RuLaPF (P4/nmm, tetragonal) by DFT-r2SCAN → occupation n_5d per La atom 1.6, E_F-referenced center of mass of the occupied La 5d partial DOS -3.93 eV, occupation n_4f per La atom 0.2, E_F-referenced center of mass of the occupied La 4f partial DOS -2.82 eV, occupation n_4d per Ru atom 7.4, E_F-referenced center of mass of the occupied Ru 4d partial DOS -3.08 eV
Eu2O2Te (I4/mmm, tetragonal) by DFT-r2SCAN → maximum ρλ over the transport axes 188 ×10⁻¹⁶ Ω m², spin polarization P of the electric current -4 %
Sn2SeI2 (R-3m, rhombohedral) by DFT-HSE06 → calculated minimum direct band gap 1.07 eV, calculated band gap including spin-orbit coupling 0.94 eV, calculated smallest direct gap including spin–orbit coupling (SOC) 0.94 eV
Zn2Ir2RhMgY3 (Amm2, orthorhombic) by DFT-r2SCAN → maximum ρλ over the transport axes 22.9 ×10⁻¹⁶ Ω m²